Compound & Symmetry & Case & expt. & Functional & Remark & Result \\
\hline
WMoSe3Te & P3m1 & -2.25% uniaxial strain along [11-20], other dimensions held & - & GLLB-SC & doubtful & orientationally averaged effective hole mass (harmonic average) 1.362 mₑ \\
TaTi$_{3}$Si$_{4}$ & Pmmm & - & - & WC & - & N(E) within ~0.2 eV of E$_{F}$ 0.597 states/eV per atom \\
Ag$_{2}$NiSn & P4/nmm & - & - & PBEsol & - & a-axis length 4.215 Å; lattice parameter c 7.259 Å; density ρ 10.12 g/cm^3; mean nearest-neighbor separation 2.692 Å \\
ScSbSeTe$_{2}$ & - & free-standing 2D crystal, biaxial strain ε$_{∥}$ = +4% & - & SevenNet-0 (machine-learned potential) & without LO-TO splitting & top zone-centre optical mode 191 cm⁻¹ \\
TiS$_{2}$ & I$\bar{4}$2d & - & TiS2 (C6, P-3m1): optical gap = 0.7 eV (298 K, Ti1+xS2, x near 0) & HSE06 & - & calculated electronic band gap 2.22 eV \\
Be$_{3}$ZnO$_{4}$ & Amm2 & ε = +2.25% along [010], all other strain components zero & - & r2SCAN & - & orientationally averaged effective hole mass (harmonic average) 1.380 mₑ \\
Ga$_{3}$PAs$_{2}$ & Cc & - & - & GLLB-SC & - & orientationally averaged effective hole mass (harmonic average) 0.159 mₑ \\
MnSe & P63/mmc & +0.5% biaxial strain in the (10-10) plane & - & PBEsol & without LO-TO splitting & top zone-centre optical mode 194 cm⁻¹ \\